crystal	space group	functional	remark	formation energy per atom [eV atom⁻¹]
L12 Pt3In	Pm-3m	DFT-PBEsol	-	-0.37
Ca3Ga2P4	C2/c	DFT-HSE06	-	-0.97
rhombohedral PbZrO<sub>3</sub>	R3c	BEEF-vdW	-	-2.57
MgSn<sub>2</sub>	C2/m	MS0	doubtful: it includes the strain energy of another functional's geometry	-0.06
AlInSe<sub>5</sub>	Cc	r²SCAN+D3(BJ)	-	-0.56
MgLaZnIn	F-43m	DFT-r2SCAN	-	-0.40
Sn2Ag3AuIn2Bi2	P3m1	vdW-DF3-opt2	doubtful: it includes the strain energy of another functional's geometry	0.13
CuTaVO<sub>6</sub>	P1	DFT-PBEsol	not the ground state	-2.13
Ca<sub>6</sub>La<sub>3</sub>AlGa<sub>2</sub>N<sub>3</sub>	C2/m	SG4	doubtful: it includes the strain energy of another functional's geometry	-0.68
NiAs-type ScTe	-	DFT-PBEsol	-	-1.23
SrPdAuAs2	P4/nmm	PET-MAD-S 1.6 (machine-learned potential)	-	-0.71
Lu<sub>2</sub>PbCl<sub>2</sub>	R-3m	PET-OMAD-S (machine-learned potential)	doubtful: it includes the strain energy of another functional's geometry	-1.26
Ba2N2At	C2/c	DFT-r2SCAN	-	-1.19
Sr<sub>3</sub>CoC<sub>3</sub>P<sub>3</sub>	P6<sub>3</sub>/m	DFT-PBEsol	-	-0.19
Pb<sub>3</sub>CdS<sub>4</sub>	Imm2	optB88-vdW	-	-0.66
RbAg<sub>2</sub>AuSe<sub>2</sub>	C2/m	vdW-DF	doubtful: it relaxed to a cell whose proportions differ from the given one's by over 8%	-0.47